Computed values

compound & symmetry & system & method & remark & E$_{surf}$ [J m-2] \\
\hline
monoclinic CdSbSe$_2$I & C2/m & (100) surface, 13.5-Å-thick slab & rVV10+SOC & doubtful: it includes the strain energy of another functional's geometry & 0.35 \\
rhombohedral Pt$_4$Ag & R$\bar{3}$m & (10$\bar{1}$1) surface, 9.5-Å-thick slab & DFT (PBEsol) & - & 1.99 \\
Pb5SnS6 & P2/m & (110) surface, 10.8 Å film & MACE-MPA-0 (machine-learned potential) & - & 0.26 \\
orthorhombic CoNiAs & Pnma & (010) surface, 7.0-Å-thick slab & DFT (PBEsol) & - & 1.86 \\
Sr2PdGa3 & P-6m2 & (11-20) surface, 4.3 Å film & r²SCAN-L & doubtful: it includes the strain energy of another functional's geometry & 0.80 \\
monoclinic MgPd$_2$Ag$_6$ & C2/m & (100) surface, 11.5-Å-thick slab & DFT (r2SCAN) & - & 1.12 \\
VRh3 & P63/mmc & (0001) surface, 8.5 Å film & r²SCAN+rVV10 & - & 2.89 \\
SrY4In5 & P4/mmm & (110) surface, 5.3 Å film & hybrid DFT (HSE06) & doubtful: it includes the strain energy of another functional's geometry & 0.83 \\
rhombohedral Ti$_4$CuAl$_3$ & R3m & (11$\bar{2}$0) surface, 5.7-Å-thick slab & hybrid DFT (HSE06) & doubtful: it includes the strain energy of another functional's geometry & 1.55 \\
trigonal Ta$_3$W$_2$Mo & P3m1 & (11$\bar{2}$0) surface, 9.1-Å-thick slab & EAM (force field) & - & 2.22 \\
monoclinic Ni$_3$Sn$_2$Sb$_2$ & Cm & (010) surface, 6.0-Å-thick slab & DFT (PBEsol) & - & 1.09 \\
monoclinic LuSeO$_3$F & P2$_1$/m & (010) surface, 10.3-Å-thick slab & PET-OMat-S (machine-learned potential) & - & 0.43 \\
tetragonal Sc$_2$ZrPd & P4/mmm & (110) surface, 11.6-Å-thick slab & r²SCAN+SOC & - & 1.35 \\
tetragonal CoPtNi$_2$Al$_4$ & P4mm & (110) surface, 6.1-Å-thick slab & hybrid DFT (HSE06) & doubtful: it includes the strain energy of another functional's geometry & 1.60 \\
hexagonal Cr$_2$MoVN$_4$ & P$\bar{6}$m2 & (11$\bar{2}$0) surface, 5.5-Å-thick slab & DFT (PBEsol) & - & 2.75 \\
monoclinic Ba$_2$Zr$_3$O$_8$ & C2/m & (110) surface, 5.7-Å-thick slab & MACE-MPA-0+D3(BJ) (machine-learned potential) & - & 0.94 \\